First-principles data

silicon dicarbodiimide (Si(CN₂)₂) (space group Pn-3m, no. 224)
functional: r2SCAN
density: 1.23 g/cm³
energy above competing phases: 222 meV/atom
cohesive energy: 5.79 eV/atom

BaPdS2 (space group Cmcm)
functional: r2SCAN+U
density: 4.94 g/cm³
energy above competing phases: 5 meV/atom

CaNb2O6 (space group Pbcn)
functional: r2SCAN
density: 4.72 g/cm³
energy above competing phases: -34 meV/atom
cohesive energy: 6.68 eV/atom
experiment: density 4.72 g/cm³

Sc2Zr2O7 (space group Fd-3m)
functional: r2SCAN
density: 4.81 g/cm³
energy above competing phases: 259 meV/atom
cohesive energy: 7.11 eV/atom

LiCaMgSiN₃ (space group C2/m, no. 12)
functional: r2SCAN
density: 2.90 g/cm³
energy above competing phases: 3 meV/atom
cohesive energy: 4.69 eV/atom

KLiO (space group Cmce, no. 64)
functional: r2SCAN
density: 2.36 g/cm³
energy above competing phases: 10 meV/atom
cohesive energy: 3.32 eV/atom

SbTeSe4 (space group P-1)
functional: r2SCAN+rVV10
density: 4.82 g/cm³
energy above competing phases: 141 meV/atom
cohesive energy: 2.67 eV/atom

Hf2TiTe2 (space group I4/mmm)
functional: optB86b-vdW
density: 9.29 g/cm³
energy above competing phases: 33 meV/atom
states at Fermi level: 0.67 per eV per atom

CaCd2Te3 (space group Cc)
functional: r2SCAN+rVV10
density: 4.78 g/cm³
energy above competing phases: 135 meV/atom
cohesive energy: 2.92 eV/atom

Mg₂VSbO₆ (space group R3, no. 146)
functional: r2SCAN+U
density: 4.99 g/cm³
energy above competing phases: 30 meV/atom

Sr₂PdO₄ (space group I4/mmm, no. 139)
functional: r2SCAN
density: 5.92 g/cm³
energy above competing phases: 49 meV/atom
states at Fermi level: 0.37 per eV per atom

ZnAlPS (space group Pmm2)
functional: r2SCAN+rVV10
density: 3.25 g/cm³
energy above competing phases: 37 meV/atom
cohesive energy: 3.83 eV/atom

Tl₃Cu₃Ta₂S₈ (space group C2, no. 5)
functional: r2SCAN
density: 5.87 g/cm³
energy above competing phases: -8 meV/atom
cohesive energy: 4.38 eV/atom

Ti₅VFe₄ (space group R-3m, no. 166)
functional: r2SCAN
density: 6.43 g/cm³
energy above competing phases: 22 meV/atom
cohesive energy: 4.84 eV/atom
states at Fermi level: 0.27 per eV per atom

Zr2Ni2Pd (space group P4/mbm)
functional: r2SCAN
density: 8.49 g/cm³
energy above competing phases: -4 meV/atom
cohesive energy: 5.52 eV/atom
states at Fermi level: 0.63 per eV per atom

PdTeBr2 (space group P-1)
functional: r2SCAN+rVV10
density: 6.10 g/cm³
energy above competing phases: -5 meV/atom
cohesive energy: 2.90 eV/atom

SrMn₂O(PO₄)₂ (space group C2, no. 5)
functional: r2SCAN+U
density: 3.81 g/cm³
energy above competing phases: 47 meV/atom

Y₅Sn₄ (space group Cmce, no. 64)
functional: r2SCAN
density: 5.92 g/cm³
energy above competing phases: -12 meV/atom
cohesive energy: 4.63 eV/atom
states at Fermi level: 0.39 per eV per atom

ZrNb₂C₂ (space group R3m, no. 160)
functional: r2SCAN
density: 7.26 g/cm³
cohesive energy: 7.45 eV/atom
states at Fermi level: 0.443 per eV per atom

Pr₂MnTiO₆ (space group P2₁/c, no. 14)
functional: r2SCAN+U
density: 6.32 g/cm³
energy above competing phases: -26 meV/atom

Sr₃CaIrO₆ (space group R-3c, no. 167)
functional: r2SCAN
density: 6.26 g/cm³
energy above competing phases: -23 meV/atom
cohesive energy: 5.44 eV/atom

CaAl2Si2-type BaMg₂As₂ (space group P-3m1, no. 164)
functional: r2SCAN+rVV10
density: 4.18 g/cm³
energy above competing phases: -126 meV/atom
cohesive energy: 3.55 eV/atom

Sc₄SbTe₃ (space group I4/mmm, no. 139)
functional: vdW-DF3-opt2
density: 5.70 g/cm³
energy above competing phases: 46 meV/atom
states at Fermi level: 0.62 per eV per atom

KNd(CO₃)₂ (space group Pmn2₁, no. 31)
functional: r2SCAN+rVV10
density: 3.80 g/cm³
energy above competing phases: -36 meV/atom